α-B2O3 (P3121) by r2SCAN+rVV10 → net magnetization 0.00 Bohr magnetons per atom
InGd3N (Pm-3m, no. 221) by PBE → formation energy per atom -0.95 eV/atom